Computed values

compound; symmetry; case; method; remark; isotropic ⁹³Nb hyperfine coupling a [MHz]
cubic C (carbon); Fd3̄m, No. 227; Nb_{C}, charge -1, spin 1, about Td symmetry, nucleus: Nb with 12 C at 1.90 to 2.59 Å, part of the defect and with the most spin; r²SCAN on HSE06 geometries; "transition-metal guests' couplings missed their lab check; much of the isotropic part may be the PAW potential's error; the PAW potential put a test molecule's isotropic part far off; the orbital term is left out, and may be large; in a test radical the isotropic part was over 25% off the all-electron value"; -122